Computed values

Nb3B4 [Immm, orthorhombic] ((100) biaxial strain, ε = -2.4%) was studied in DFT-r2SCAN, where its lowest optical phonon at the zone centre (negative if imaginary) equals 199.8 cm⁻¹.
CuNiRu [P4mm, tetragonal] was studied in DFT-r2SCAN, where its density equals 10.27 g/cm³, its mean distance to the nearest neighbour equals 2.511 Å, its lattice constant a equals 2.562 Å, its lattice constant c equals 11.00 Å and its mean distance from the Ru site to its 12 nearest neighbours equals 2.608 Å.
K2CsBr3 [P-3m1, trigonal] was studied in DFT-PBEsol, where its static permittivity equals 5.6.
Within MACE-MPA-0 (machine-learned potential), chalcopyrite AgGaS2 [I-42d] (+1.2% uniaxial strain along [110]) is found to have an energy relative to the unstrained cell of 0.543 meV/atom and a uniaxial stress, positive in tension of 0.651 GPa.
Within r2SCAN+rVV10, LuH2Br [R-3m, rhombohedral] is found to have a volume of 14.5 Å³/atom.
ZnBeO2 [I-42d, tetragonal] was studied in DFT-HSE06, where its volume equals 9.0 Å³/atom.
Within DFT (LDA), PdTaGe [P-6m2, hexagonal] is found to have a density of states within about 0.2 eV of the Fermi level of 0.699 states/eV per atom.
PtTl2F6 [Fm-3m, cubic] was studied in DFT-PBEsol, where its energy of formation equals -1.62 eV/atom.